First-principles data

## orthorhombic Ni3AuCu2Sb2 [No. 38]
r2SCAN results
mean atomic volume: 14.5 Å³/atom

## monoclinic C3F3BrN2S3 [No. 11]
r2SCAN+D3(BJ) results
mean atomic volume: 18.3 Å³/atom